Simulation summary

amorphous HfO2, interstitial Pt, mean over sites
functional: DFT-HSE06
remark: this method failed its lab check; a learned potential made the glass
charge-state transition level (2+/0) referenced to the VBM: 2.59 eV
charge-state transition level (2+/0) under the CBM: 3.03 eV

Si0.74C0.2N0.06 glass (2.515 g/cm3)
functional: r²SCAN+rVV10
remark: a learned potential made the glass
pressure P: -2.6 GPa